DFT results

a-InGaZnO4 (low density, 5.24 g/cc), O atom (bonded to 2 In and 1 Ga; 2.79 Å from the defect) at an O vacancy (charge 0; the missing O was bonded to 2 Ga and 1 Zn; nearest metals Ga at 1.4 Å, Ga at 1.6 Å, Zn at 2.2 Å, Ga at 3.3 Å and In at 3.3 Å) by LAK on r2SCAN geometries (remark: such values missed their lab check; a learned potential made the glass) → ¹⁷O QCC (C_Q) 4.89 MHz